F replacing O (3-fold site) in monoclinic NaBiTi2O6 (BNT) [C2/m, #12] (substitution level 1/18) was studied in PBE, where its a-axis lattice constant equals 10.99 Å, its unit cell dimension b equals 5.433 Å, its unit-cell parameter c equals 5.772 Å, its mean distance between the dopant and its 2 nearest neighbours equals 2.096 Å and its volumetric strain based on volume per atom equals 2.854 %.
Within LDA, Al substituting for Si in wurtzite SiGe [P63mc] (1 in 18) is found to have an a-axis lattice constant of 3.881 Å, a unit-cell parameter c of 6.442 Å, a mean distance between the dopant and its 4 nearest neighbours of 2.429 Å and a volumetric strain based on volume per atom of 0.493 %.
N replacing O in rutile germanium(IV) oxide [P42/mnm, #136] (substitution level 1/16) was studied in r²SCAN, where its a-axis lattice constant equals 4.428 Å, its unit-cell parameter c equals 2.887 Å, its mean distance between the dopant and its 3 nearest neighbours equals 1.921 Å and its volumetric strain based on volume per atom equals 0.950 %.
Within LDA, Se substituting for Sb in InGaSbAs [P3m1] (11.1% Se) is found to have an a-axis lattice constant of 4.253 Å, a unit-cell parameter c of 7.047 Å, a mean distance between the dopant and its 4 nearest neighbours of 2.656 Å and a volumetric strain based on volume per atom of -0.565 %.
Within PBEsol, β1-NiZn is found to have an a-axis lattice constant of 2.671 Å and a unit-cell parameter c of 3.224 Å. As measured, NiZn (P4/mmm) has a = 2.76, c = 3.22 Å (L1_0, small primitive tetragonal cell).
Within PBE+D3(BJ), hexagonal ordered In0.5Ga0.5S [P63mc, #186] is found to have an a-axis lattice constant of 3.720 Å, a unit-cell parameter c of 15.84 Å, a crystallographic density D_x of 4.350 g/cm³, an average nearest-neighbor distance ⟨d_NN⟩ of 2.440 Å and a mean interlayer distance of 7.919 Å.
Within PBE, Si replacing P (site 1 of 3) in monoclinic Nb3AsP2 [C2, #5] (Si doping level: 8.33%) is found to have an a-axis lattice constant of 4.803 Å, a unit cell dimension b of 11.52 Å, a unit-cell parameter c of 7.577 Å, a mean distance between the dopant and its 6 nearest neighbours of 2.601 Å and a volumetric strain based on volume per atom of 0.375 %.
Within PBEsol, orthorhombic ordered Ga0.75Al0.25As [Pmm2, #25] is found to have an a-axis lattice constant of 4.025 Å, a unit cell dimension b of 8.055 Å and a unit-cell parameter c of 5.678 Å.